Computed values

We ran HSE on NaInBr4 (P212121) and found that its calculated least direct gap is 3.93 eV, its calculated band gap with spin-orbit coupling is 3.79 eV and its calculated least direct gap with spin-orbit coupling is 3.79 eV.
We ran HSE on Ba2Pb(AsO4)2 (R-3m) and found that its calculated least direct gap is 5.56 eV, its calculated band gap with spin-orbit coupling is 4.89 eV and its calculated least direct gap with spin-orbit coupling is 5.11 eV.
When Cd2SnSiP4 (I-4) is calculated with GW (G0W0 from r²SCAN), the calculated least direct gap is 1.96 eV, the quasiparticle weight at valence top is 0.76, the quasiparticle weight at conduction bottom is 0.78, the calculated band gap with spin-orbit coupling is 1.95 eV and the calculated least direct gap with spin-orbit coupling is 1.95 eV.
When Fr2AuO2 (I4/mmm) is calculated with HSE, the calculated least direct gap is 1.53 eV.
When Cs3NbSe4 (Pnma) is calculated with HSE, the calculated least direct gap is 2.95 eV and the calculated band gap with spin-orbit coupling is 2.93 eV.
We ran HSE on LiEu2IrO6 (P21/c) and found that its calculated least direct gap is 0.93 eV.
When Ag(BF4)3 (R3c) is calculated with r²SCAN, the calculated least direct gap is 0.61 eV.
We ran r²SCAN on CuAsS2 (Pna21) and found that its calculated least direct gap is 0.48 eV.
When LiLuTeS (P3m1) is calculated with HSE, the calculated least direct gap is 3.58 eV, the calculated band gap with spin-orbit coupling is 2.15 eV and the calculated least direct gap with spin-orbit coupling is 3.22 eV.
When Ba3Bi2 (P-3m1) is calculated with r²SCAN+rVV10, the calculated least direct gap is 0.75 eV and the calculated band gap with spin-orbit coupling is 0.22 eV.
We ran r²SCAN on RbSeO2F (P21/m) and found that its calculated least direct gap is 3.93 eV.
We ran HSE on K3Tl3AgBr8 (C2/m) and found that its calculated least direct gap is 0.62 eV and its calculated band gap with spin-orbit coupling is 0.57 eV.